First-principles data

compound & space group & functional & remark & result \\
\hline
AsB3O6 & C2 & r²SCAN & - & V/N 10.7 Å³ per atom \\
Hf-Pt-Au compound HfPtAu2 & P4/mmm, #123 & MS2 & doubtful: it includes the strain energy of another functional's geometry & ΔEf -0.41 eV atom⁻¹ \\